DFT results

When LaHfNO2 (Pmma) (pressure: 7.5 GPa) is calculated with r2SCAN meta-GGA, the cell volume per atom is 13.5 A^3/atom.